compound  system  method  remark  lowest-energy removal cost among the sites examined, any ligands taken off the surface [eV]
initially bare diamond(100), with symmetric dimers (2×1), after adsorbing 19.8 F per nm²  removal of one surface atom as CF4(g), 1.01 nm² cell  RPBE//r²SCAN+rVV10  not checked against measurements; a rebuilt layer, which a real surface needn't reach; an upper bound; r2SCAN+rVV10's magnetism here may be an artefact; this coverage is unstable against its neighbours, or a lower structure was missed  -2.26
initially bare monoclinic ZrO2(-111), after adsorbing 5.3 HCl per nm²  removal of one surface atom as H2O(g), 1.33 nm² cell  r²SCAN+rVV10  not checked against measurements; a rebuilt layer, which a real surface needn't reach; an upper bound  1.48
hydroxylated bixbyite Y2O3(111), with 3.1 bridging OH per nm², after adsorbing 2.1 HF per nm²  removal of one surface atom as H2O(g), 1.94 nm² cell  RPBE//r²SCAN+rVV10  not checked against measurements; an upper bound  0.79
Cu(110) surface carrying 11.2 adsorbed chlorine atoms per nm², with no termination before adsorption  removal of one surface atom as Cu(g), 0.72 nm² supercell  r²SCAN+rVV10  not checked against measurements; a rebuilt layer, which a real surface needn't reach; an upper bound  4.52
GaN(101̄0) slab with 3.0 HF per nm² adsorbed on its originally bare surface  removal of one surface atom as GaF3(g), 0.99 nm² supercell  rev-vdW-DF2//r²SCAN+rVV10  not checked against measurements; an upper bound  6.31
TiO₂(101) (anatase, initially bare) after HBr adsorption to a surface coverage of 1.7 per square nanometer  removal of one surface atom as H2O(g), 1.16 nm² supercell  r²SCAN+rVV10  not checked against measurements; an upper bound  2.29
initially bare Ni(110), after adsorbing 11.8 H per nm²  removal of one surface atom as Ni(g), 0.68 nm² cell  rev-vdW-DF2//r²SCAN+rVV10  not checked against measurements; an upper bound; its electronic state is in doubt  5.24
amorphous HfO₂ with 6.7 OH/nm² after adsorption of 6.7 HCl/nm²  removal of one surface atom as H2O(g), 1.20 nm² supercell  RPBE//r²SCAN+rVV10  not checked against measurements; a rebuilt layer, which a real surface needn't reach; an upper bound; one patch of a glass that a learned potential made  0.35
Al(111) surface carrying 4.8 adsorbed nitrogen atoms per nm², with no termination before adsorption  removal of one surface atom as Al(g), 0.83 nm² supercell  rev-vdW-DF2//r²SCAN+rVV10  not checked against measurements; a rebuilt layer, which a real surface needn't reach; an upper bound  3.95
initially bare Si0.5Ge0.5(100), with buckled dimers (p(2×2)), after adsorbing 6.5 F per nm²  removal of one surface atom as SiF3(g), 1.23 nm² cell  r²SCAN+rVV10  not checked against measurements; a rebuilt layer, which a real surface needn't reach; an upper bound; one random arrangement of the alloy  3.00
H-passivated Si(110) slab, one H per top Si atom, with 4.8 HCl per square nanometre adsorbed on it  removal of one surface atom as SiHCl2(g), 1.25 nm² supercell  r²SCAN+rVV10  not checked against measurements; a rebuilt layer, which a real surface needn't reach; an upper bound  2.90
Ge(100) slab with O surface coverage of 18.8 atoms per square nanometre, built from the bare p(2×2) surface with buckled dimers  removal of one surface atom as Ge(g), 1.28 nm² supercell  rev-vdW-DF2//r²SCAN+rVV10  not checked against measurements; a rebuilt layer, which a real surface needn't reach; an upper bound  4.29